Simulation summary

formula & symmetry & theory & work of adhesion to GaN(10−10) by r2SCAN [J/m²] & wetting ratio with GaN(10−10) by r2SCAN \\
\hline
WC-type VN & P6̄m2 & DFT (r2SCAN) & 3.06 & 0.44 \\